First-principles data

- a-SiO2 (4.1 OH/nm²), band of the O-H stretch of hydrogen-bonded OH bonded to Si (the higher in wavenumber of 2 such; one mode per cell) at the reacting site before the step O-H* + O-SiH3* → (O)2SiH2* + H2 (earlier: SiH3(NiPr2) binds at O-H and loses NiPr2 as HNiPr2), supercell cross-section 1.5 nm²: rev-vdW-DF2 (remark: one small patch, and a learned potential made the glass) average length of the stretching bonds 0.981 Å